Calculated properties

Task: estimate the HSE06 hybrid DFT result for a La_Hf center in m-HfO2 (charge +1, spin 1, about C1 symmetry, nucleus: O with 1 O at 2.10 Å and 4 Hf at 2.20 to 2.45 Å, 2.1 Å from the atom with the most spin) (remark: a lower, rearranged state exists).
Answer: p-orbital spin population in the atom's PAW sphere 0.383 electrons